Computed values

[LDA] NbSSe (space group No. 156) (remark: doubtful): density of states within about 0.4 eV of the Fermi level = 0.684 states/eV per atom